Relaxed structures from a DFT study of the reaction O-H* + Fe(iPr-amd)2 → O-Fe(iPr-amd)* + HiPr-amd (first ligand exchange; iPr-amd = N,N'-diisopropylacetamidinato) on hydroxylated α-Al2O3(0001), with 15.3 bridging OH per nm²

They can include metastable forms and reference structures, such as a clean host or a free molecule. Learned potentials proposed many of the starting structures, and made any amorphous part.

A molecule (C16FeH34N4, net moment 4 μB), relaxed in r2SCAN+rVV10:
55
C16FeH34N4
Fe -0.013 -0.006 -0.056
C 1.023 0.43 -3.543
C 1.518 1.486 -2.564
C 3.016 1.329 -2.302
N 0.76 1.36 -1.338
C 0.667 2.309 -0.409
C 1.1 3.736 -0.595
N 0.144 1.851 0.726
C -0.298 2.707 1.806
C -0.153 1.948 3.119
C -1.748 3.142 1.59
H 1.158 -0.565 -3.111
H 1.573 0.478 -4.484
H -0.039 0.565 -3.748
H 1.346 2.473 -3.019
H 3.591 1.4 -3.228
H 3.377 2.095 -1.613
H 3.206 0.353 -1.849
H 1.892 3.983 0.116
H 1.47 3.92 -1.6
H 0.27 4.416 -0.399
H 0.331 3.606 1.858
H -0.498 2.549 3.962
H -0.746 1.031 3.08
H 0.887 1.667 3.289
H -2.39 2.259 1.546
H -2.096 3.784 2.403
H -1.861 3.684 0.649
C -2.848 -0.833 -2.224
C -2.651 -1.733 -1.012
C -3.729 -1.476 0.041
N -1.33 -1.486 -0.472
C -0.686 -2.314 0.348
C -1.094 -3.733 0.629
N 0.376 -1.739 0.908
C 1.389 -2.469 1.64
C 2.468 -2.991 0.691
C 1.993 -1.545 2.689
H -3.837 -0.976 -2.662
H -2.747 0.214 -1.927
H -2.092 -1.041 -2.982
H -2.735 -2.776 -1.35
H -3.599 -2.131 0.905
H -3.66 -0.443 0.389
H -4.729 -1.639 -0.368
H -0.276 -4.417 0.397
H -1.323 -3.854 1.69
H -1.966 -4.027 0.052
H 0.937 -3.327 2.159
H 3.243 -3.538 1.232
H 2.934 -2.148 0.173
H 2.042 -3.652 -0.066
H 2.42 -0.665 2.199
H 1.229 -1.2 3.386
H 2.782 -2.047 3.25

A slab (Al49C16FeH55N4O84, net moment 4 μB), relaxed in r2SCAN+rVV10 with the first 35 atoms held:
209
Lattice="12.5758 0 0 -6.2879 10.891 0 0 0 27.5" pbc="T T F"
Al 0.001 0 6
Al 8.085 1.556 6
Al 3.594 3.112 6
Al -0.897 4.668 6
Al 7.187 6.224 6
Al 2.696 7.78 6
Al -1.796 9.335 6
O 11.002 0.59 6.137
O 1.299 1.069 6.137
O 3.871 1.453 6.137
O 6.511 2.146 6.137
O 9.383 2.625 6.137
O -0.621 3.009 6.137
O 2.019 3.702 6.137
O 4.892 4.181 6.137
O 7.464 4.565 6.137
O -2.472 5.258 6.137
O 0.401 5.737 6.137
O 2.972 6.121 6.137
O 5.612 6.814 6.137
O -4.091 7.293 6.137
O -1.519 7.677 6.137
O 1.121 8.369 6.137
O 3.994 8.848 6.137
O 6.565 9.233 6.137
O -3.37 9.925 6.137
O -0.498 10.404 6.137
O 2.074 10.789 6.137
Al 5.391 1.038 7.002
Al 0.899 2.594 7.002
Al 8.984 4.149 7.002
Al 4.492 5.705 7.002
Al 0.001 7.261 7.002
Al -4.491 8.817 7.002
Al 3.594 10.373 7.002
Al 2.695 0.519 7.28
Al 10.78 2.075 7.281
Al 6.289 3.631 7.28
Al 1.797 5.187 7.281
Al -2.694 6.742 7.281
Al 5.39 8.298 7.281
Al 0.899 9.854 7.281
O 4.275 0.065 8.278
O 6.79 0.559 8.277
O 9.597 0.932 8.279
O -0.217 1.622 8.279
O 2.297 2.116 8.277
O 5.107 2.488 8.278
O 7.869 3.177 8.28
O 10.382 3.671 8.278
O 0.615 4.045 8.279
O 3.377 4.733 8.28
O 5.891 5.226 8.277
O 8.699 5.601 8.278
O -1.114 6.289 8.282
O 1.398 6.783 8.28
O 4.208 7.156 8.28
O 6.97 7.845 8.28
O -3.092 8.338 8.277
O -0.282 8.712 8.279
O 2.478 9.399 8.283
O 4.991 9.894 8.278
O -4.775 10.268 8.278
Al 7.187 6.222 9.15
Al -1.794 9.335 9.145
Al 0.001 0 9.15
Al 8.086 1.555 9.151
Al 3.594 3.11 9.15
Al -0.897 4.666 9.152
Al 2.697 7.776 9.155
Al 5.388 1.04 9.609
Al 0.896 2.595 9.612
Al 8.982 4.15 9.611
Al 4.488 5.705 9.612
Al -0.001 7.259 9.612
Al -4.496 8.818 9.609
Al 3.59 10.372 9.612
O 8.361 0.118 10.468
O 11.184 0.478 10.468
O 1.11 0.965 10.462
O 3.867 1.675 10.458
O 6.698 2.031 10.466
O 9.196 2.518 10.464
O -0.623 3.233 10.463
O 2.202 3.589 10.47
O 4.707 4.075 10.462
O 7.465 4.789 10.464
O -2.288 5.148 10.467
O 0.215 5.631 10.472
O 2.968 6.341 10.464
O 5.799 6.701 10.465
O 8.298 7.189 10.465
O -1.521 7.901 10.462
O 1.301 8.253 10.479
O 3.803 8.743 10.468
O 6.562 9.456 10.463
O -3.189 9.814 10.464
O -0.683 10.303 10.462
Al 2.691 0.519 11.384
Al 10.78 2.075 11.386
Al 6.292 3.63 11.382
Al 1.797 5.178 11.4
Al -2.696 6.741 11.382
Al 5.391 8.298 11.384
Al 0.9 9.852 11.385
Al 12.551 0.022 11.722
Al 8.064 1.576 11.724
Al 3.576 3.128 11.72
Al -0.916 4.685 11.724
Al 7.163 6.245 11.722
Al 2.675 7.79 11.73
Al -1.823 9.358 11.709
O 5.126 2.647 12.545
O 6.949 0.439 12.624
H 4.816 0.61 12.63
O 9.606 1.102 12.572
O -0.423 1.546 12.626
O 2.451 1.997 12.603
H 0.325 2.169 12.646
O 7.664 3.099 12.629
O 10.517 3.562 12.594
H 8.422 3.709 12.648
O 0.616 4.216 12.586
O 3.18 4.645 12.628
O 6.04 5.11 12.61
H 3.934 5.259 12.642
O 8.705 5.775 12.575
O -1.318 6.217 12.622
O 1.564 6.655 12.626
H -0.558 6.824 12.626
O 4.225 7.32 12.552
O 6.764 7.767 12.629
O -2.946 8.228 12.606
O -0.286 8.892 12.572
O 2.272 9.313 12.641
O 5.138 9.78 12.609
O -4.773 10.439 12.569
O -2.217 10.876 12.624
H 7.514 8.385 12.652
H 3.032 9.92 12.658
H 7.384 0.146 13.429
H 2.838 1.712 13.434
H -1.705 3.293 13.444
H 6.436 4.814 13.434
H 1.967 6.322 13.435
H -2.547 7.948 13.433
H 5.529 9.491 13.437
H 9.784 1.361 13.475
H 5.31 2.853 13.46
H 0.761 4.44 13.511
H 8.847 6.065 13.475
H 4.422 7.519 13.467
H -0.176 9.248 13.453
H -4.626 10.728 13.47
H -0.658 7.219 14.819
H 0.886 8.089 14.822
H -1.471 5.212 14.931
H -0.716 2.79 15.015
H 4.604 5.958 14.969
H 2.919 7.823 15.037
H 4.818 1.03 15.057
H 4.009 2.618 15.054
H 1.72 1.269 15.2
H -3.596 10.661 15.279
C 0.228 7.446 15.409
H 5.312 7.452 15.623
C 4.431 1.832 15.69
H 10.22 3.028 15.682
C -1.296 3.261 15.815
C 0.945 6.188 15.791
C 4.567 6.67 15.796
C 2.251 0.58 15.867
C -1.069 4.769 15.856
N 0.367 4.989 15.912
C 3.164 7.25 15.946
N 2.242 6.14 16.093
H 5.255 2.277 16.254
H -0.071 7.987 16.311
H 1.511 0.161 16.552
C 3.332 1.34 16.632
H 4.84 6.135 16.711
H -0.962 2.811 16.754
Fe 2.001 4.315 16.916
H -2.867 5.139 17.018
H 3.816 9.028 17.011
C -1.799 5.37 17.057
H -1.689 6.454 17.098
C 3.101 8.21 17.134
H 2.105 8.642 17.245
N 2.741 2.48 17.295
H 3.78 0.654 17.363
H -1.389 4.952 17.981
H 3.344 7.674 18.055
C 2.915 2.783 18.58
N 2.465 4.001 18.869
H 4.603 1.715 19.349
H 3.075 0.858 19.512
H 1.561 6.405 19.466
C 3.54 1.843 19.57
H 4.087 5.964 19.752
H 0.407 5.21 20.064
C 2.478 4.596 20.188
C 1.386 5.657 20.244
H 4.63 4.447 20.471
C 3.846 5.205 20.5
H 3.45 2.214 20.588
H 2.252 3.839 20.954
H 1.372 6.158 21.213
H 3.855 5.675 21.487

A slab (Al49C16FeH55N4O84, net moment 4 μB), relaxed in r2SCAN+rVV10 with the first 35 atoms held:
209
Lattice="12.5758 0 0 -6.2879 10.891 0 0 0 27.5" pbc="T T F"
Al 0.001 0 6
Al 8.085 1.556 6
Al 3.594 3.112 6
Al -0.897 4.668 6
Al 7.187 6.224 6
Al 2.696 7.78 6
Al -1.796 9.335 6
O 11.002 0.59 6.137
O 1.299 1.069 6.137
O 3.871 1.453 6.137
O 6.511 2.146 6.137
O 9.383 2.625 6.137
O -0.621 3.009 6.137
O 2.019 3.702 6.137
O 4.892 4.181 6.137
O 7.464 4.565 6.137
O -2.472 5.258 6.137
O 0.401 5.737 6.137
O 2.972 6.121 6.137
O 5.612 6.814 6.137
O -4.091 7.293 6.137
O -1.519 7.677 6.137
O 1.121 8.369 6.137
O 3.994 8.848 6.137
O 6.565 9.233 6.137
O -3.37 9.925 6.137
O -0.498 10.404 6.137
O 2.074 10.789 6.137
Al 5.391 1.038 7.002
Al 0.899 2.594 7.002
Al 8.984 4.149 7.002
Al 4.492 5.705 7.002
Al 0.001 7.261 7.002
Al -4.491 8.817 7.002
Al 3.594 10.373 7.002
Al 2.695 0.519 7.28
Al 10.781 2.074 7.281
Al 6.288 3.632 7.28
Al 1.798 5.187 7.281
Al -2.694 6.743 7.279
Al 5.389 8.299 7.283
Al 0.9 9.853 7.28
O 4.276 0.066 8.278
O 6.788 0.562 8.281
O 9.596 0.932 8.28
O -0.215 1.62 8.282
O 2.3 2.113 8.28
O 5.106 2.49 8.281
O 7.868 3.178 8.279
O 10.384 3.67 8.276
O 0.618 4.042 8.279
O 3.376 4.733 8.28
O 5.889 5.226 8.277
O 8.701 5.601 8.274
O -1.112 6.287 8.281
O 1.399 6.782 8.279
O 4.205 7.156 8.281
O 6.971 7.845 8.278
O -3.09 8.339 8.273
O -0.283 8.713 8.277
O 2.476 9.403 8.283
O 4.991 9.895 8.279
O -4.775 10.268 8.28
Al 8.087 1.558 9.147
Al -0.892 4.662 9.147
Al 7.186 6.222 9.147
Al -1.794 9.334 9.14
Al 3.592 3.115 9.151
Al 2.695 7.779 9.162
Al 6.287 10.888 9.158
Al 5.393 1.043 9.607
Al 0.902 2.59 9.615
Al 8.982 4.152 9.605
Al 4.486 5.712 9.618
Al 0.005 7.253 9.61
Al -4.5 8.818 9.609
Al 3.588 10.37 9.615
O 8.35 0.131 10.471
O 11.182 0.476 10.472
O 1.112 0.961 10.47
O 3.879 1.664 10.467
O 6.687 2.048 10.479
O 9.203 2.521 10.458
O -0.618 3.226 10.467
O 2.207 3.58 10.477
O 4.697 4.08 10.472
O 7.47 4.8 10.451
O -2.283 5.139 10.461
O 0.219 5.621 10.468
O 2.962 6.33 10.471
O 5.801 6.71 10.463
O 8.313 7.19 10.453
O -1.517 7.895 10.456
O 1.302 8.253 10.466
O 3.798 8.743 10.465
O 6.561 9.457 10.466
O -3.187 9.809 10.463
O -0.688 10.303 10.467
Al 2.693 0.511 11.381
Al 10.783 2.066 11.388
Al 6.293 3.68 11.399
Al 1.798 5.177 11.404
Al -2.683 6.729 11.377
Al 5.382 8.294 11.413
Al 0.899 9.847 11.371
Al 12.551 0.006 11.736
Al 8.071 1.601 11.708
Al 3.619 3.107 11.718
Al -0.919 4.676 11.713
Al 7.196 6.272 11.714
Al 2.686 7.79 11.744
Al -1.832 9.322 11.703
H 4.894 0.417 12.65
O 6.888 0.506 12.627
O 9.588 1.106 12.576
O -0.425 1.536 12.633
O 2.491 1.98 12.609
O 7.681 3.126 12.605
O -2.043 3.55 12.611
H 8.434 3.742 12.628
O 0.6 4.213 12.614
O 3.181 4.633 12.615
O 6.04 5.178 12.563
O 8.726 5.758 12.554
O -1.304 6.207 12.613
O 1.541 6.666 12.609
H -0.54 6.809 12.632
O 4.222 7.374 12.612
O 6.793 7.784 12.617
O -2.945 8.199 12.6
H 7.529 8.417 12.636
O -0.283 8.904 12.564
O 2.257 9.343 12.606
O 5.116 9.778 12.595
H 3.024 9.941 12.641
O -4.763 10.437 12.572
O -2.229 10.826 12.647
H 0.319 2.161 12.653
O 5.147 2.792 12.655
H 4.412 6.423 12.655
H 5.585 1.966 12.88
H 7.291 0.208 13.449
H 2.894 1.659 13.42
H -1.642 3.266 13.436
H 6.277 4.837 13.427
H -2.566 7.929 13.44
H 5.382 9.423 13.446
H 9.747 1.394 13.475
H 2.8 4.411 13.471
H 0.641 4.543 13.517
H 8.866 6.053 13.453
H 1.794 6.512 13.529
H -0.162 9.195 13.467
H -4.617 10.694 13.482
H -2.077 5.325 14.675
H 0.913 8.381 14.772
H 1.285 1.996 14.875
H 8.489 4.105 14.919
H 4.798 6.314 14.863
H 3.706 2.76 14.976
H 4.907 4.542 14.96
H 3.351 7.995 14.963
H 8.545 6.771 15.245
C 4.543 5.439 15.461
H 1.712 9.703 15.649
H 2.339 0.823 15.707
C 1.918 1.832 15.749
C -2.461 5.306 15.699
C 3.062 5.341 15.658
N 2.233 6.386 15.716
H -2.474 7.469 15.742
C 1.444 8.646 15.685
C 3.026 2.876 15.836
H 9.718 3.177 15.775
C 9.155 4.116 15.784
N 2.398 4.187 15.792
C 2.683 7.771 15.807
C -3.173 6.647 15.915
Fe 0.756 5.179 16.433
H 5.048 5.518 16.427
N -1.263 5.197 16.523
H 0.781 8.475 16.54
H 1.284 1.898 16.638
H 8.536 4.128 16.683
H -3.554 6.751 16.933
H 4.276 1.655 17.118
C 3.843 2.658 17.11
C 3.402 8.064 17.123
H 4.657 3.377 17.202
H 4.318 7.483 17.23
H 3.669 9.122 17.185
C -1.227 4.923 17.828
H 3.195 2.759 17.984
H 2.745 7.825 17.963
N 0.025 4.829 18.277
H 9.297 5.298 18.378
H 9.86 3.662 18.697
C -2.426 4.715 18.711
H 2.498 4.749 19.195
H 1.099 2.565 19.298
C 0.398 4.576 19.651
H -2.199 4.981 19.742
H 1.756 6.257 19.732
H -0.594 2.645 19.792
C 1.776 5.179 19.894
C 0.394 3.078 19.957
H -0.307 5.068 20.337
H 2.118 4.982 20.912
H 0.685 2.886 20.992

A slab (Al49C16FeH55N4O84, net moment 4 μB), relaxed in r2SCAN+rVV10 with the first 35 atoms held:
209
Lattice="12.5758 0 0 -6.2879 10.891 0 0 0 27.5" pbc="T T F"
Al 0.001 0 6
Al 8.085 1.556 6
Al 3.594 3.112 6
Al -0.897 4.668 6
Al 7.187 6.224 6
Al 2.696 7.78 6
Al -1.796 9.335 6
O 11.002 0.59 6.137
O 1.299 1.069 6.137
O 3.871 1.453 6.137
O 6.511 2.146 6.137
O 9.383 2.625 6.137
O -0.621 3.009 6.137
O 2.019 3.702 6.137
O 4.892 4.181 6.137
O 7.464 4.565 6.137
O -2.472 5.258 6.137
O 0.401 5.737 6.137
O 2.972 6.121 6.137
O 5.612 6.814 6.137
O -4.091 7.293 6.137
O -1.519 7.677 6.137
O 1.121 8.369 6.137
O 3.994 8.848 6.137
O 6.565 9.233 6.137
O -3.37 9.925 6.137
O -0.498 10.404 6.137
O 2.074 10.789 6.137
Al 5.391 1.038 7.002
Al 0.899 2.594 7.002
Al 8.984 4.149 7.002
Al 4.492 5.705 7.002
Al 0.001 7.261 7.002
Al -4.491 8.817 7.002
Al 3.594 10.373 7.002
Al 2.695 0.519 7.28
Al 10.78 2.075 7.281
Al 6.289 3.631 7.281
Al 1.797 5.187 7.281
Al -2.694 6.742 7.281
Al 5.39 8.298 7.28
Al 0.899 9.854 7.281
O 4.275 0.066 8.28
O 6.789 0.56 8.279
O 9.597 0.933 8.279
O -0.217 1.622 8.279
O 2.298 2.115 8.277
O 5.106 2.489 8.28
O 7.868 3.177 8.281
O 10.382 3.671 8.279
O 0.614 4.045 8.279
O 3.378 4.733 8.279
O 5.891 5.226 8.277
O 8.7 5.6 8.28
O -1.114 6.289 8.282
O 1.398 6.783 8.279
O 4.209 7.156 8.278
O 6.971 7.844 8.28
O -3.092 8.338 8.278
O -0.283 8.712 8.279
O 2.477 9.4 8.281
O 4.992 9.894 8.277
O -4.775 10.267 8.277
Al 0.001 -0.001 9.148
Al 3.593 3.112 9.15
Al -1.794 9.334 9.148
Al 8.086 1.555 9.151
Al -0.896 4.666 9.155
Al 7.187 6.221 9.15
Al 2.697 7.776 9.152
Al 5.387 1.04 9.611
Al 0.897 2.595 9.611
Al 8.982 4.15 9.612
Al 4.488 5.705 9.612
Al -0.001 7.26 9.612
Al -4.494 8.817 9.609
Al 3.59 10.373 9.61
O 8.361 0.12 10.466
O 11.183 0.476 10.466
O 1.11 0.959 10.457
O 3.868 1.677 10.465
O 6.693 2.033 10.472
O 9.196 2.519 10.466
O -0.622 3.233 10.463
O 2.204 3.593 10.462
O 4.708 4.076 10.467
O 7.464 4.788 10.467
O -2.288 5.146 10.471
O 0.213 5.633 10.471
O 2.968 6.341 10.46
O 5.8 6.699 10.464
O 8.3 7.189 10.466
O -1.52 7.901 10.465
O 1.303 8.256 10.474
O 3.804 8.744 10.463
O 6.562 9.454 10.46
O -3.188 9.813 10.466
O -0.683 10.301 10.464
Al 2.691 0.517 11.385
Al 10.781 2.074 11.385
Al 6.29 3.629 11.388
Al 1.795 5.181 11.398
Al -2.694 6.742 11.384
Al 5.39 8.296 11.38
Al 0.902 9.852 11.386
Al 12.551 0.017 11.718
Al 8.065 1.576 11.723
Al 3.571 3.129 11.718
Al -0.914 4.686 11.731
Al 7.164 6.244 11.721
Al 2.675 7.792 11.723
Al -1.819 9.359 11.714
O 4.225 7.319 12.543
O 6.947 0.44 12.617
H 4.81 0.619 12.638
O 9.607 1.101 12.571
O -0.417 1.544 12.613
O 2.413 2.007 12.573
H 0.336 2.161 12.614
O 5.11 2.657 12.577
O 7.664 3.097 12.631
O -2.05 3.557 12.606
H 8.42 3.709 12.649
O 0.621 4.223 12.582
O 3.175 4.642 12.634
O 6.047 5.109 12.62
O 8.707 5.774 12.574
O -1.318 6.217 12.631
O 1.569 6.659 12.621
H -0.556 6.823 12.634
O 6.764 7.767 12.626
O -2.94 8.228 12.615
H 7.516 8.383 12.647
O -0.282 8.886 12.572
O 2.275 9.315 12.637
O 5.139 9.778 12.61
O -4.771 10.433 12.565
O -2.219 10.881 12.621
H 3.926 5.258 12.663
H 3.033 9.926 12.654
H 7.369 0.157 13.432
H -1.672 3.28 13.444
H 6.465 4.812 13.433
H 1.986 6.335 13.427
H -2.525 7.93 13.428
H 5.534 9.482 13.433
H 9.779 1.368 13.474
H 2.689 1.775 13.461
H 5.254 2.968 13.471
H 0.798 4.45 13.503
H 8.854 6.058 13.475
H 4.407 7.548 13.453
H -0.146 9.201 13.465
H -4.606 10.679 13.475
H 3.973 1.671 14.668
H -0.27 2.678 14.812
H 5.022 6.357 14.875
H -0.478 7.136 14.925
H 0.985 8.143 14.944
H 5.61 0.108 15.045
H -1.153 5.042 14.988
H 3.124 8.047 14.991
H -3.153 10.316 15.063
C 0.418 7.389 15.493
H 1.922 0.631 15.577
C 3.973 1.314 15.701
C -0.726 3.067 15.725
N 0.813 4.915 15.715
C 1.271 6.171 15.691
C 4.856 6.998 15.744
H 5.519 7.864 15.672
C 2.913 0.214 15.787
H 10.801 2.757 15.759
C -0.601 4.583 15.824
C 5.384 0.754 15.897
H 6.123 1.559 15.914
N 2.592 6.208 15.856
C 3.393 7.418 15.857
Fe 2.638 4.251 16.379
N 3.617 2.487 16.485
H 0.12 7.814 16.454
H -0.209 2.604 16.572
H 5.134 6.423 16.632
H 5.489 0.161 16.806
H -3.416 10.659 16.784
C -1.217 5.058 17.14
C 3.193 8.255 17.121
H 3.828 9.144 17.098
H -2.263 4.748 17.209
H -1.182 6.143 17.244
H 2.158 8.582 17.233
C 3.704 2.599 17.815
H -0.672 4.618 17.978
H 3.462 7.664 18
N 3.168 3.735 18.256
H 4.056 0.573 18.439
H 5.43 1.65 18.646
C 4.342 1.584 18.72
H 2.081 5.968 19.138
H 4.663 5.717 19.307
C 3.183 4.182 19.632
H 1.066 4.621 19.661
H 4.065 1.75 19.758
H 5.348 4.177 19.835
C 2.012 5.133 19.841
C 4.509 4.862 19.971
H 3.046 3.331 20.317
H 2.006 5.532 20.857
H 4.518 5.219 21.004

A slab (Al49C16FeH55N4O84, net moment 4 μB), relaxed in r2SCAN+rVV10 with the first 35 atoms held:
209
Lattice="12.5758 0 0 -6.2879 10.891 0 0 0 27.5" pbc="T T F"
Al 0.001 0 6
Al 8.085 1.556 6
Al 3.594 3.112 6
Al -0.897 4.668 6
Al 7.187 6.224 6
Al 2.696 7.78 6
Al -1.796 9.335 6
O 11.002 0.59 6.137
O 1.299 1.069 6.137
O 3.871 1.453 6.137
O 6.511 2.146 6.137
O 9.383 2.625 6.137
O -0.621 3.009 6.137
O 2.019 3.702 6.137
O 4.892 4.181 6.137
O 7.464 4.565 6.137
O -2.472 5.258 6.137
O 0.401 5.737 6.137
O 2.972 6.121 6.137
O 5.612 6.814 6.137
O -4.091 7.293 6.137
O -1.519 7.677 6.137
O 1.121 8.369 6.137
O 3.994 8.848 6.137
O 6.565 9.233 6.137
O -3.37 9.925 6.137
O -0.498 10.404 6.137
O 2.074 10.788 6.137
Al 5.39 1.038 7.002
Al 0.899 2.594 7.002
Al 8.984 4.149 7.002
Al 4.492 5.705 7.002
Al 0.001 7.261 7.002
Al -4.49 8.817 7.002
Al 3.594 10.373 7.002
Al 2.695 0.519 7.28
Al 10.78 2.075 7.281
Al 6.289 3.631 7.281
Al 1.797 5.187 7.282
Al -2.694 6.742 7.281
Al 5.39 8.298 7.281
Al 0.899 9.854 7.28
O 4.275 0.066 8.279
O 6.789 0.559 8.277
O 9.598 0.933 8.279
O -0.216 1.622 8.282
O 2.297 2.115 8.279
O 5.106 2.489 8.279
O 7.869 3.177 8.28
O 10.383 3.671 8.279
O 0.615 4.045 8.281
O 3.376 4.733 8.282
O 5.89 5.227 8.278
O 8.7 5.6 8.279
O -1.114 6.289 8.28
O 1.398 6.783 8.278
O 4.208 7.156 8.28
O 6.969 7.845 8.281
O -3.093 8.339 8.277
O -0.283 8.713 8.278
O 2.479 9.4 8.28
O 4.992 9.894 8.279
O -4.775 10.269 8.279
Al 8.087 1.554 9.149
Al -1.795 9.334 9.147
Al 0.001 -0.001 9.152
Al 3.594 3.111 9.15
Al -0.896 4.668 9.153
Al 7.187 6.221 9.151
Al 2.695 7.778 9.153
Al 5.389 1.038 9.608
Al 0.896 2.596 9.613
Al 8.983 4.149 9.611
Al 4.486 5.708 9.613
Al -0.002 7.261 9.612
Al -4.495 8.816 9.611
Al 3.591 10.372 9.612
O 8.36 0.119 10.462
O 11.186 0.479 10.469
O 1.112 0.966 10.468
O 3.87 1.676 10.462
O 6.697 2.033 10.464
O 9.197 2.518 10.465
O -0.62 3.233 10.468
O 2.201 3.586 10.476
O 4.708 4.077 10.464
O 7.464 4.787 10.464
O -2.287 5.146 10.467
O 0.214 5.634 10.469
O 2.964 6.344 10.463
O 5.797 6.698 10.471
O 8.296 7.186 10.464
O -1.523 7.9 10.459
O 1.304 8.258 10.467
O 3.806 8.743 10.465
O 6.564 9.456 10.466
O -3.189 9.816 10.465
O -0.687 10.301 10.463
Al 2.694 0.518 11.378
Al 10.78 2.074 11.388
Al 6.293 3.629 11.377
Al 1.795 5.188 11.401
Al -2.694 6.74 11.385
Al 5.389 8.296 11.388
Al 0.897 9.85 11.384
Al 12.553 0.02 11.724
Al 8.063 1.572 11.72
Al 3.576 3.134 11.719
Al -0.919 4.688 11.725
Al 7.165 6.245 11.725
Al 2.671 7.796 11.725
Al -1.821 9.351 11.715
O 6.937 0.442 12.606
H 4.838 0.589 12.634
O 9.603 1.097 12.569
O -0.424 1.54 12.634
O 2.469 1.993 12.629
O 5.122 2.651 12.557
O 7.667 3.095 12.627
O -2.052 3.554 12.601
H 8.429 3.7 12.642
O 0.618 4.225 12.59
O 3.174 4.657 12.613
O 6.058 5.103 12.631
H 3.909 5.292 12.634
O 8.707 5.767 12.569
O -1.324 6.21 12.63
O 1.55 6.673 12.621
O 4.219 7.313 12.553
O 6.762 7.765 12.632
O -2.956 8.224 12.59
O -0.281 8.88 12.559
O 2.274 9.322 12.628
O 5.136 9.779 12.605
H 3.027 9.939 12.641
O -4.768 10.442 12.574
O -2.214 10.876 12.631
H 0.319 2.166 12.664
H -0.57 6.824 12.655
H 7.516 8.379 12.654
H 7.328 0.149 13.432
H 2.929 1.64 13.396
H -1.671 3.279 13.439
H 6.529 4.78 13.404
H -2.588 7.96 13.436
H 5.502 9.491 13.445
H 9.766 1.357 13.475
H 5.313 2.898 13.46
H 0.766 4.563 13.477
H 8.886 6.026 13.473
H 1.905 6.444 13.488
H 4.38 7.54 13.468
H -0.134 9.153 13.465
H -4.624 10.732 13.474
H 1.337 2.928 14.824
H 3.51 3.198 14.899
H 4.69 4.517 14.867
H 3.596 8.699 14.908
H -0.833 4.217 15.031
H -1.314 7.866 15.009
H -2.276 9.367 15.116
H 0.877 9.408 15.134
H 4.961 6.568 15.175
H -0.253 10.793 15.229
H -0.974 2.498 15.497
C 3.906 4.044 15.457
C -1.777 8.586 15.695
C 1.001 3.344 15.786
C -0.519 3.459 15.752
C 2.813 5.023 15.752
C 4.147 8.452 15.82
H 5.115 8.959 15.806
C 0.282 10.035 15.809
N 3.009 6.333 15.915
N 1.536 4.685 15.953
C 4.322 6.946 15.99
H -2.523 8.044 16.282
H 4.338 3.677 16.392
H 0.987 10.536 16.476
C -0.69 9.166 16.601
H -0.89 3.775 16.731
H 3.566 8.847 16.659
H 0.969 1.406 16.758
Fe 1.188 6.482 16.813
H 2.505 2.262 16.948
C 1.423 2.39 16.905
N 0.048 8.092 17.227
C 5.018 6.648 17.318
H 5.988 7.148 17.371
H -1.172 9.798 17.359
H 5.178 5.578 17.458
H 1.087 2.78 17.87
H 4.396 7.009 18.142
C -0.156 7.667 18.473
N 0.516 6.55 18.734
H -2.065 8.426 19.065
H 2.055 4.491 19.344
H -0.503 4.151 19.421
C -1.044 8.384 19.45
H -0.709 9.413 19.589
C 0.586 5.909 20.03
H -1.527 5.405 20.122
H 2.749 5.941 20.071
C -0.557 4.91 20.205
C 1.938 5.217 20.152
H -1.064 7.889 20.417
H 0.52 6.659 20.832
H 2.028 4.694 21.106
H -0.504 4.411 21.175
